Simulation summary

With r²SCAN+rVV10 with HSE06 band edges, we obtain for P4/nmm LaOF(001) on C2/c Ba2ZnO3(001) a valence offset (film less substrate) of -0.55 eV and a conduction offset (film less substrate) of 1.37 eV.